Simulation summary

rhombohedral NiIn3O6 (R-3) / r2SCAN+U / ρ_calc: 6.97 g/cm^3 / formation energy with respect to competing phases: 70 meV atom⁻¹ / density of states at the Fermi level: 0.07 per eV per atom
rhombohedral BeAl3B6O13(OH)3 (R3m) / the RPA on the volume (on r2SCAN's orbitals) / RPA equilibrium volume: 6.97 Å^3/atom
orthorhombic K2SnTe3 (Cmce) / r2SCAN / compression modulus: 16 GPa
monoclinic AuRhGe2S6 (C2/c) / r2SCAN+rVV10 / V/N: 21 Å^3/atom
monoclinic NbWS5 (Pm) / r2SCAN+rVV10 / V/N: 20 Å^3/atom
1T-molybdenum disulphide / r2SCAN+rVV10 / ρ_calc: 4.96 g/cm^3 / formation energy with respect to competing phases: 293 meV atom⁻¹ / cohesive energy: 4.75 eV per atom / density of states at the Fermi level: 0.36 per eV per atom [experiment: MoS2 (P63/mmc): cohesive energy = 5.18 eV per atom; MoS2 (molybdenite, P63/mmc): density = 5.06 g/cm³]
tetragonal Nb5Si3H (I4/mcm) / r2SCAN / E_form: -0.7 eV per atom
tetragonal copper cobaltite (I41/amd) / HSE06 / net magnetic moment μ: 0.0 μB/atom
orthorhombic YScTe3 (Fddd) / r2SCAN+rVV10 / net magnetic moment μ: 0.0 μB/atom
cubic ZrAuTl (F-43m), type: ZrBeSi / the RPA on a second structure type (on r2SCAN's orbitals) / ΔE_RPA (ZrBeSi-type phase − this phase): 12 meV atom⁻¹
FeNi (Pmma) / r2SCAN / ρ_calc: 8.45 g/cm^3 / formation energy with respect to competing phases: 40 meV atom⁻¹ / cohesive energy: 4.72 eV per atom / density of states at the Fermi level: 0.51 per eV per atom [experiment: FeNi (tetrataenite, P4/mmm): density = 8.275 g/cm³ (calculated from cell)]
trigonal Sc2MgFeRh2 (P-3m1), double counting: fixed, bands: r2scan, kelvin: 600 / r2SCAN+DMFT at 600 K with a fixed double counting, paramagnetic / DMFT spectral gap in the paramagnetic state: 0.0 eV / DMFT mass enhancement: 1.48 / coefficient of the T-linear electronic heat capacity per formula unit in DMFT: 13.6 mJ/(mol K²) / DMFT long-time local moment along one axis in the paramagnetic state, maximum over sites: 0.66 Bohr magnetons / highest DMFT-calculated instantaneous local moment along the quantization axis: 1.70 Bohr magnetons